DFT results

## orthorhombic Pt6Zn5Ge in Immm
r²SCAN results
mean Bader charge on platinum atoms: -0.69 e
mean Bader charge on zinc atoms: 0.69 e
mean Bader charge on germanium atoms: 0.74 e

## monoclinic C14H11NO4 in C2/c
r2SCAN+rVV10 results
mean Bader charge on carbon atoms: 0.28 e
mean Bader charge on hydrogen atoms: 0.22 e
mean Bader charge on oxygen atoms: -1.24 e
mean Bader charge on nitrogen atoms: -1.34 e

## tetragonal Ni3Pt in I4/mmm
r²SCAN results
mean Bader charge on nickel atoms: 0.23 e
mean Bader charge on platinum atoms: -0.68 e

## tetragonal SrPd3P in P4/nmm
r²SCAN results
mean Bader charge on strontium atoms: 1.43 e
mean Bader charge on palladium atoms: -0.35 e
mean Bader charge on phosphorus atoms: -0.37 e

## NaCrP2S7 in C2
r²SCAN results
mean Bader charge on sodium atoms: 0.91 e
mean Bader charge on chromium atoms: 1.42 e
mean Bader charge on phosphorus atoms: 1.60 e
mean Bader charge on sulfur atoms: -0.79 e

## rhombohedral Ca4Pt3Ag in R-3m
r²SCAN results
mean Bader charge on calcium atoms: 1.36 e
mean Bader charge on platinum atoms: -1.57 e
mean Bader charge on silver atoms: -0.75 e

## RbCmCl4 in P-1
r2SCAN+rVV10 results
mean Bader charge on rubidium atoms: 0.87 e
Bader partial charge averaged over Cm sites: 2.07 e
mean Bader charge on chlorine atoms: -0.74 e

## CaNb3Se6 in P63/mcm
r²SCAN results
mean Bader charge on calcium atoms: 1.51 e
mean Bader charge on niobium atoms: 1.44 e
mean Bader charge on selenium atoms: -0.97 e

## monoclinic Y3HfSb4 in P2/c
r2SCAN+rVV10 results
mean Bader charge on yttrium atoms: 1.70 e
mean Bader charge on hafnium atoms: 1.63 e
mean Bader charge on antimony atoms: -1.68 e

## monoclinic In2Sn3S7 in P2_1/m
r²SCAN results
mean Bader charge on indium atoms: 1.43 e
mean Bader charge on tin atoms: 1.30 e
mean Bader charge on sulfur atoms: -0.97 e

## Y3Au2Ga3 in Cmcm
r²SCAN results
mean Bader charge on yttrium atoms: 1.69 e
mean Bader charge on gold atoms: -1.61 e
mean Bader charge on gallium atoms: -0.62 e

## Sb4SiTe7 in P-3m1
r2SCAN+rVV10 results
mean Bader charge on antimony atoms: 0.58 e
mean Bader charge on silicon atoms: 0.44 e
mean Bader charge on tellurium atoms: -0.40 e

## orthorhombic PaBrCl4 in Pnnm
r2SCAN+rVV10 results
mean Bader charge on protactinium atoms: 2.60 e
mean Bader charge on bromine atoms: -0.56 e
mean Bader charge on chlorine atoms: -0.51 e

## rhombohedral PtIrTe6 in R-3
r2SCAN+rVV10 results
mean Bader charge on platinum atoms: -0.50 e
mean Bader charge on iridium atoms: -0.44 e
mean Bader charge on tellurium atoms: 0.16 e

## FeGa2SeS3 in P1
r²SCAN results
mean Bader charge on iron atoms: 1.06 e
mean Bader charge on gallium atoms: 1.25 e
mean Bader charge on selenium atoms: -0.76 e
mean Bader charge on sulfur atoms: -0.93 e

## SrSc2S3 in P-3m1
r²SCAN results
mean Bader charge on strontium atoms: 1.43 e
mean Bader charge on scandium atoms: 1.65 e
mean Bader charge on sulfur atoms: -1.58 e

## K2LiTiP2 in Ibam
r²SCAN results
mean Bader charge on potassium atoms: 0.75 e
mean Bader charge on lithium atoms: 0.87 e
mean Bader charge on titanium atoms: 1.41 e
mean Bader charge on phosphorus atoms: -1.89 e

## tetragonal ScSn2 in I4_1/amd
r²SCAN results
mean Bader charge on scandium atoms: 1.43 e
mean Bader charge on tin atoms: -0.72 e

## triclinic KC2O4N5·2H2O in P1
r2SCAN+rVV10 results
mean Bader charge on potassium atoms: 0.89 e
mean Bader charge on carbon atoms: 1.44 e
mean Bader charge on oxygen atoms: -0.74 e
mean Bader charge on nitrogen atoms: -0.37 e
mean Bader charge on hydrogen atoms: 0.62 e

## tetragonal Ta3Mo in P4/nmm
r²SCAN results
mean Bader charge on tantalum atoms: 0.20 e
mean Bader charge on molybdenum atoms: -0.60 e

## cubic MgPtAgZn in F-43m
r²SCAN results
mean Bader charge on magnesium atoms: 1.62 e
mean Bader charge on platinum atoms: -1.58 e
mean Bader charge on silver atoms: -0.43 e
mean Bader charge on zinc atoms: 0.39 e

## orthorhombic Ta5Al3 in Cmmm
r²SCAN results
mean Bader charge on tantalum atoms: -0.14 e
mean Bader charge on aluminum atoms: 0.23 e

## monoclinic RbLiZnBr4 in P2_1/m
r2SCAN+rVV10 results
mean Bader charge on rubidium atoms: 0.86 e
mean Bader charge on lithium atoms: 0.90 e
mean Bader charge on zinc atoms: 1.01 e
mean Bader charge on bromine atoms: -0.69 e

## SrMgPd in P-62m
r²SCAN results
mean Bader charge on strontium atoms: 1.27 e
mean Bader charge on magnesium atoms: 1.16 e
mean Bader charge on palladium atoms: -2.43 e